First-principles data

When a surface Si atom (bonded to 3 Co, and to O of the adsorbate; level with the adsorbate-free surface's top heavy atom) beside intact adsorbed NO on Si-terminated bare CoSi2(111) surface (outermost trilayer Si-Co-Si) (coverage 0.91 per nm²) is calculated with r2SCAN+rVV10, the shortest Si–Co bond length is 2.27 Å, the maximum Si–Co bond length is 2.37 Å and the substrate–adsorbate bond distance d(Si–O) is 1.75 Å.